## Ca2MgO3 (P-3m1)
r²SCAN results
computed lowest direct bandgap: 5.18 eV

## Ag3VO4 (C2/c)
HSE results
computed lowest direct bandgap: 2.46 eV
computed band gap with SOC: 2.04 eV

## Sr₂Bi₂S₅ (Pnma)
HSE06+D3 results
computed lowest direct bandgap: 1.83 eV
computed band gap with SOC: 1.30 eV
D_calc: 5.62 g cm⁻³
signed distance to the hull of all other phases (positive above): 18 meV per atom

## AgZn2AlTe4 (I-42m)
HSE results
computed lowest direct bandgap: 2.08 eV